Computed values

amorphous HfO2 with 6.7 F per nm², surface Hf atom (bonded to 4 O and 2 F, and to Cl of the adsorbate; 3.2 Å below the adsorbate-free surface's top heavy atom) beside intact adsorbed HfCl4, coverage 0.84 per nm² by PBEsol ΔSCF on r²SCAN+rVV10 geometries (remark: its lab check passed, but had no case like this; one small patch, and a learned potential made the glass; the surface is metastable, as it has a lower form; a bond of the surface opens; less sure for a transition metal in a compound) → Hf 4f7/2 BE shift from the substrate signal 0.73 eV